Relaxed structures from a DFT study of SiH2I adsorbed on Si-terminated MnP-type RhSi(011) (axes b < a < c) precovered with 20.2 Rh per nm²

They can include metastable forms and reference structures, such as a clean host or a free molecule. Learned potentials proposed many of the starting structures, and made any amorphous part.

A slab (H2IRh80Si49), relaxed in rev-vdW-DF2 with the first 48 atoms held:
132
Lattice="13.2151 0 0 -5.5688 11.9845 0 0 0 25" pbc="T T F"
Si 12.645 1.027 6
Si 5.431 1.414 6
Si 7.949 4.023 6
Si 0.735 4.41 6
Si 3.253 7.019 6
Si 9.255 7.406 6
Si -1.443 10.016 6
Si 4.559 10.403 6
Rh 10.353 0.718 6.726
Rh 1.421 2.201 6.726
Rh 5.657 3.714 6.726
Rh 9.94 5.197 6.726
Rh 0.961 6.71 6.726
Rh 5.244 8.194 6.726
Rh -3.735 9.707 6.726
Rh 0.548 11.19 6.726
Rh 3.475 0.243 6.992
Rh 7.711 1.756 6.992
Rh -1.221 3.239 6.992
Rh 3.015 4.752 6.992
Rh 7.298 6.235 6.992
Rh -1.681 7.748 6.992
Rh 2.602 9.231 6.992
Rh 6.838 10.744 6.992
Si 3.701 2.543 7.718
Si 9.702 2.93 7.718
Si -0.995 5.539 7.718
Si 5.006 5.926 7.718
Si 7.524 8.535 7.718
Si 0.31 8.922 7.718
Si 2.828 11.531 7.718
Si -4.386 11.918 7.718
Si 0.161 2.173 8.795
Si 6.162 2.559 8.795
Si 8.68 5.169 8.795
Si 1.466 5.556 8.795
Si 3.984 8.165 8.795
Si -3.23 8.552 8.795
Si -0.712 11.161 8.795
Si 5.289 11.548 8.795
Rh 6.848 0.35 9.521
Rh 11.084 1.863 9.521
Rh 2.152 3.346 9.521
Rh 6.388 4.859 9.521
Rh -2.544 6.343 9.521
Rh 1.692 7.856 9.521
Rh 5.975 9.339 9.521
Rh -3.004 10.852 9.521
Rh 4.231 1.409 9.766
Rh 8.453 2.926 9.766
Rh -0.483 4.401 9.76
Rh 3.752 5.927 9.767
Rh 8.053 7.402 9.77
Rh -0.941 8.918 9.775
Rh 3.358 10.398 9.779
Rh 7.577 11.918 9.767
Si 1.964 1.07 10.539
Si 4.396 3.745 10.531
Si 8.216 9.729 10.549
Si 9.098 0.734 10.552
Si 10.477 4.062 10.561
Si -0.301 6.726 10.553
Si 5.786 7.058 10.555
Si 1.104 10.046 10.552
Si 0.874 3.355 11.517
Si 5.616 0.322 11.567
Si 11.601 0.745 11.572
Si 6.922 3.73 11.557
Si 9.438 6.333 11.576
Si 2.208 6.736 11.584
Si 4.742 9.323 11.566
Si -2.491 9.708 11.553
Rh 3.322 0.059 12.264
Rh 7.621 1.534 12.282
Rh -1.387 3.074 12.309
Rh 2.909 4.527 12.289
Rh 7.156 6.059 12.277
Rh -1.771 7.526 12.343
Rh 2.455 9.052 12.312
Rh 6.76 10.546 12.301
Rh 4.954 2.487 12.409
Rh 0.623 1.047 12.463
Rh 9.152 4.025 12.499
Rh 0.228 5.518 12.484
Rh 4.452 7.005 12.479
Rh 8.764 8.49 12.45
Rh -0.254 10.011 12.454
Rh 4.07 11.487 12.476
Si 2.93 2.083 13.642
Si 6.758 7.992 13.718
Si 9.496 1.974 13.798
Si -1.762 5.029 13.818
Si 4.77 4.981 13.821
Si 0.205 8.023 13.773
Si 2.076 11.021 13.765
Si -4.521 11.051 13.771
Rh 0.988 3.277 13.873
Rh 6.764 3.829 13.925
Rh 4.864 9.254 13.937
Rh -2.604 9.786 13.934
Rh 5.685 0.262 13.955
Rh 11.5 0.803 13.95
Rh 9.514 6.267 13.967
Rh 2.099 6.727 13.987
Rh 3.281 0.234 15.072
Rh -1.725 7.632 15.137
Rh 7.566 1.698 15.208
Rh 4.755 2.403 15.162
Rh -1.362 3.107 15.197
Rh 7.178 6.177 15.177
Rh 8.593 8.386 15.211
Rh 2.568 9.12 15.162
Rh -0.318 9.889 15.192
Rh 6.825 10.661 15.167
Rh 0.62 0.957 15.313
Rh 8.998 3.913 15.27
Rh 2.924 4.483 15.29
Rh 0.145 5.374 15.297
Rh 4.332 6.811 15.289
Rh 3.989 11.301 15.252
Rh 6.127 8.4 16.12
Rh 1.52 11.349 16.113
Rh 10.031 1.617 16.155
Rh 5.434 4.602 16.179
Rh -2.412 5.341 16.241
Rh 0.773 7.677 16.186
Rh -3.949 10.657 16.154
Si 0.661 3.338 16.331
H 8.472 2.606 16.532
Rh 2.585 2.216 16.68
I -1.406 7.385 17.758
H 2.352 2.36 18.228

A slab (H2IRh80Si49), relaxed in rev-vdW-DF2 with the first 48 atoms held:
132
Lattice="13.2151 0 0 -5.5688 11.9845 0 0 0 25" pbc="T T F"
Si 12.645 1.027 6
Si 5.431 1.414 6
Si 7.949 4.023 6
Si 0.735 4.41 6
Si 3.253 7.019 6
Si 9.255 7.406 6
Si -1.443 10.016 6
Si 4.559 10.403 6
Rh 10.353 0.718 6.726
Rh 1.421 2.201 6.726
Rh 5.657 3.714 6.726
Rh 9.94 5.197 6.726
Rh 0.961 6.71 6.726
Rh 5.244 8.194 6.726
Rh -3.735 9.707 6.726
Rh 0.548 11.19 6.726
Rh 3.475 0.243 6.992
Rh 7.711 1.756 6.992
Rh -1.221 3.239 6.992
Rh 3.015 4.752 6.992
Rh 7.298 6.235 6.992
Rh -1.681 7.748 6.992
Rh 2.602 9.231 6.992
Rh 6.838 10.744 6.992
Si 3.701 2.543 7.718
Si 9.702 2.93 7.718
Si -0.995 5.539 7.718
Si 5.006 5.926 7.718
Si 7.524 8.535 7.718
Si 0.31 8.922 7.718
Si 2.828 11.531 7.718
Si -4.386 11.918 7.718
Si 0.161 2.173 8.795
Si 6.162 2.559 8.795
Si 8.68 5.169 8.795
Si 1.466 5.556 8.795
Si 3.984 8.165 8.795
Si -3.23 8.552 8.795
Si -0.712 11.161 8.795
Si 5.289 11.548 8.795
Rh 6.848 0.35 9.521
Rh 11.084 1.863 9.521
Rh 2.152 3.346 9.521
Rh 6.388 4.859 9.521
Rh -2.544 6.343 9.521
Rh 1.692 7.856 9.521
Rh 5.975 9.339 9.521
Rh -3.004 10.852 9.521
Rh 4.225 1.402 9.771
Rh 8.449 2.929 9.772
Rh -0.474 4.403 9.771
Rh 3.757 5.93 9.751
Rh 8.055 7.403 9.775
Rh -0.941 8.927 9.77
Rh 3.356 10.399 9.774
Rh 7.574 11.915 9.768
Si 1.972 1.061 10.549
Si 4.414 3.724 10.525
Si 10.477 4.069 10.548
Si -0.299 6.731 10.538
Si 5.796 7.062 10.527
Si 1.1 10.058 10.541
Si 9.09 0.738 10.558
Si 8.222 9.724 10.556
Si 5.608 0.346 11.569
Si 11.585 0.72 11.566
Si 0.88 3.316 11.554
Si 6.902 3.728 11.579
Si 9.43 6.336 11.569
Si 2.197 6.722 11.564
Si 4.738 9.341 11.565
Si -2.491 9.732 11.576
Rh 2.893 4.517 12.191
Rh 3.317 0.074 12.313
Rh 7.617 1.54 12.3
Rh -1.406 3.054 12.284
Rh 7.125 6.061 12.288
Rh -1.771 7.54 12.286
Rh 2.436 9.049 12.294
Rh 6.751 10.524 12.307
Rh 0.601 1.012 12.44
Rh 0.245 5.5 12.45
Rh 4.43 7.041 12.415
Rh -0.249 10.028 12.447
Rh 4.934 2.504 12.473
Rh 9.126 4.045 12.462
Rh 8.771 8.494 12.476
Rh 4.057 11.483 12.473
Si 4.887 5.015 13.609
Si 9.572 2.045 13.747
Si 0.252 7.988 13.661
Si -4.496 10.982 13.743
Si 2.96 2.071 13.797
Si -1.729 5.025 13.763
Si 6.773 8.006 13.764
Si 2.049 10.977 13.779
Rh 0.983 3.228 13.908
Rh 5.698 0.265 13.959
Rh 11.496 0.792 13.96
Rh 6.762 3.775 13.997
Rh 9.556 6.255 13.951
Rh 2.147 6.724 13.969
Rh 4.837 9.237 13.95
Rh -2.552 9.742 13.985
Rh 3.03 4.448 14.984
Rh 3.356 0.161 15.122
Rh -1.569 7.527 15.1
Rh 0.616 0.861 15.2
Rh 7.689 1.613 15.153
Rh -1.299 3.149 15.155
Rh 0.152 5.332 15.229
Rh 7.237 6.143 15.179
Rh 4.479 6.767 15.16
Rh 8.668 8.329 15.245
Rh 2.513 9.105 15.178
Rh -0.22 9.757 15.193
Rh 6.826 10.631 15.155
Rh 3.942 11.315 15.235
Rh 4.826 2.317 15.316
Rh 9.023 3.854 15.266
Rh 10.135 1.624 16.124
Rh -2.351 5.346 16.147
Rh 6.203 8.363 16.124
Rh -3.951 10.612 16.15
Rh 1.488 11.359 16.157
Rh 5.55 4.554 16.336
Rh 0.804 7.575 16.32
Rh 2.392 2.229 16.477
Si 3.402 4.269 17.195
H 4.96 4.407 17.932
H 2.809 2.897 18.005
I 2.029 6.255 18.273

A slab (H2IRh80Si49), relaxed in rev-vdW-DF2 with the first 48 atoms held:
132
Lattice="13.2151 0 0 -5.5688 11.9845 0 0 0 25" pbc="T T F"
Si 12.645 1.027 6
Si 5.431 1.414 6
Si 7.949 4.023 6
Si 0.735 4.41 6
Si 3.253 7.019 6
Si 9.255 7.406 6
Si -1.443 10.016 6
Si 4.559 10.403 6
Rh 10.353 0.718 6.726
Rh 1.421 2.201 6.726
Rh 5.657 3.714 6.726
Rh 9.94 5.197 6.726
Rh 0.961 6.71 6.726
Rh 5.244 8.194 6.726
Rh -3.735 9.707 6.726
Rh 0.548 11.19 6.726
Rh 3.475 0.243 6.992
Rh 7.711 1.756 6.992
Rh -1.221 3.239 6.992
Rh 3.015 4.752 6.992
Rh 7.298 6.235 6.992
Rh -1.681 7.748 6.992
Rh 2.602 9.231 6.992
Rh 6.838 10.744 6.992
Si 3.701 2.543 7.718
Si 9.702 2.93 7.718
Si -0.995 5.539 7.718
Si 5.006 5.926 7.718
Si 7.524 8.535 7.718
Si 0.31 8.922 7.718
Si 2.828 11.531 7.718
Si -4.386 11.918 7.718
Si 0.161 2.173 8.795
Si 6.162 2.559 8.795
Si 8.68 5.169 8.795
Si 1.466 5.556 8.795
Si 3.984 8.165 8.795
Si -3.23 8.552 8.795
Si -0.712 11.161 8.795
Si 5.289 11.548 8.795
Rh 6.848 0.35 9.521
Rh 11.084 1.863 9.521
Rh 2.152 3.346 9.521
Rh 6.388 4.859 9.521
Rh -2.544 6.343 9.521
Rh 1.692 7.856 9.521
Rh 5.975 9.339 9.521
Rh -3.004 10.852 9.521
Rh 4.228 1.41 9.766
Rh 8.452 2.928 9.77
Rh -0.482 4.402 9.77
Rh 3.753 5.927 9.764
Rh 8.052 7.401 9.765
Rh -0.936 8.919 9.772
Rh 3.358 10.4 9.788
Rh 7.577 11.925 9.771
Si 1.962 1.076 10.544
Si 4.387 3.743 10.537
Si 5.791 7.057 10.55
Si 8.215 9.733 10.547
Si 9.104 0.732 10.563
Si 10.49 4.058 10.556
Si -0.298 6.722 10.565
Si 1.105 10.045 10.563
Si 0.87 3.368 11.526
Si -2.481 9.717 11.548
Si 5.609 0.334 11.557
Si 11.6 0.765 11.603
Si 6.899 3.728 11.551
Si 9.445 6.329 11.557
Si 2.214 6.737 11.579
Si 4.748 9.334 11.564
Rh 3.32 0.065 12.262
Rh 7.615 1.544 12.287
Rh 2.896 4.535 12.289
Rh 7.156 6.058 12.279
Rh -1.767 7.546 12.311
Rh 2.466 9.058 12.331
Rh 6.766 10.555 12.295
Rh 4.931 2.496 12.43
Rh -1.397 3.107 12.364
Rh 8.768 8.482 12.434
Rh 0.612 1.06 12.467
Rh 9.134 4.027 12.459
Rh 0.23 5.541 12.52
Rh 4.46 6.99 12.468
Rh -0.242 10.025 12.474
Rh 4.084 11.507 12.506
Si 2.91 2.042 13.722
Si 9.555 2.004 13.728
Si 6.815 7.995 13.738
Si -4.529 11.042 13.741
Si 4.781 4.941 13.802
Si 0.226 8.05 13.762
Si 2.101 10.992 13.798
Rh 5.709 0.27 13.936
Rh 0.988 3.295 13.881
Rh 6.791 3.805 13.928
Si -1.712 4.995 13.921
Rh 9.549 6.233 13.933
Rh 4.905 9.219 13.912
Rh -2.627 9.775 13.922
Rh 11.52 0.843 14.013
Rh 2.139 6.763 13.973
Rh 3.353 0.174 15.103
Rh 7.635 1.635 15.101
Rh 7.216 6.143 15.148
Rh -1.7 7.636 15.12
Rh 4.771 2.382 15.182
Rh 9.069 3.852 15.198
Rh 8.677 8.31 15.244
Rh 2.654 9.1 15.209
Rh 6.866 10.676 15.193
Rh 0.732 0.945 15.286
Rh 4.423 6.801 15.257
Rh -0.424 9.934 15.253
Rh 4.072 11.228 15.289
Rh -1.306 3.112 15.373
Rh 2.959 4.46 15.35
Rh 0.18 5.417 15.437
H 1.964 5.904 15.736
Rh 0.724 7.816 16.138
Rh 6.201 8.402 16.108
Rh -3.898 10.593 16.141
Rh 1.548 11.323 16.095
Rh 9.946 1.517 16.212
Rh 5.499 4.579 16.174
Rh -2.458 5.507 16.235
Si 0.836 3.329 16.297
Rh 2.651 2.13 16.752
H 1.584 2.774 17.882
I 10.687 3.419 17.898
